First-principles data

C6H8CdN10O4 in No. 15, (110)-oriented surface, terminated by H over N
functional: r2SCAN+rVV10
outward relaxation of surface H atoms relative to the slab center: 0.18 Å

SbO5P in No. 15, (110)-oriented surface, terminated by O over P
functional: r2SCAN
outward relaxation of surface O atoms relative to the slab center: 0.04 Å

GaRhLa2 in No. 11, (100)-oriented surface, terminated by Ga over La
functional: r2SCAN
outward relaxation of surface Ga atoms relative to the slab center: -0.21 Å

Yb2(C2O4)(HPO3)2·4H2O in No. 2, (01-1)-oriented surface, terminated by H over OH
functional: r2SCAN
outward relaxation of surface H atoms relative to the slab center: -0.84 Å

InPd2Y2 in No. 127, (201)-oriented surface, terminated by Pd over Y
functional: r2SCAN
outward relaxation of surface Pd atoms relative to the slab center: -0.20 Å

Ti2Sr3O5F4 in No. 139, (101)-oriented surface, terminated by half a layer of Sr over O
functional: r2SCAN
outward relaxation of surface Sr atoms relative to the slab center: -0.19 Å

Al2CoY in No. 63, (100)-oriented surface, terminated by Al2CoY over Al2CoY
functional: r2SCAN
outward relaxation of surface Y atoms relative to the slab center: -0.10 Å
outward relaxation of surface Co atoms relative to the slab center: -0.12 Å
outward relaxation of surface Al atoms relative to the slab center: -0.04 Å

V6C2N in No. 162, (0001)-oriented surface, terminated by half a layer of N over 3 V
functional: r2SCAN
outward relaxation of surface N atoms relative to the slab center: -0.23 Å